Computed values

We ran r2SCAN+rVV10 on Hg3BeS4 [I-42m, #121] and found that its crystallographic density Dx is 6.95 g/cm3, its E_hull (compound itself excluded from the hull) is 52 meV atom⁻¹ and its cohesive energy per atom is 2.74 eV/atom.

When BaErCuSe3 [Cmcm, #63] is calculated with HSE06 (remark: 4f levels left out), the theoretical min. direct gap is 2.09 eV.

We ran r2SCAN on WC-type ZrSe [P-6m2, #187] and found that its V/N is 20.1 Å³ per atom.

We ran r2SCAN on VFe3Si2 [P-3m1, #164] and found that its V/N is 10.8 Å³ per atom.

When Y3AlO6 [Cmc21, #36] is calculated with HSE06, the theoretical min. direct gap is 6.22 eV and the theoretical band gap including spin-orbit coupling is 6.07 eV.

We ran r2SCAN on Ti3GeO8 [C222, #21] and found that its bulk elastic modulus is 200 GPa.

We ran HSE06, with r2SCAN's spin-orbit correction on Sc2TeSe2 [Immm] and found that its theoretical absorber band gap in the cell is 1.29 eV.

We ran HSE06 on CaB2C6 [Fmm2, #42] and found that its theoretical min. direct gap is 1.02 eV.

We ran r2SCAN+rVV10 on Zn2SiTe4(103) [I-4, #82] (remark: may be polar) and found that its surface energy γ is 0.54 J/m^2.

When Ac2PuO6 [Pnnm, #58] is calculated with r2SCAN, the theoretical min. direct gap is 0.91 eV.

We ran r2SCAN on YMgCo2Ni2 [Imm2, #44] and found that its bulk elastic modulus is 122 GPa.

When Ti3SnO(310) [Pm-3m, #221] is calculated with r2SCAN, the E_vac − EF is 3.58 eV.